ordered Hf₀.₇₅Zr₀.₂₅TiMnRu [P4̄3m, No. 215]; MACE-MPA-0 (machine-learned potential); bulk modulus B_0: 167 GPa